| Compound | Case | Theory | Remark | Energy change on moving the solute from its most stable bulk Rh site to the most stable segregation site (negative if bound) [eV] |
|---|---|---|---|---|
| Cu at the Σ9 symmetric tilt GB in fcc Rh with boundary plane (221) and tilt axis [11̄0] | solute coverage of 1.15 nm⁻² | RPBE | the same calculation in r2SCAN missed its lab check | -0.11 |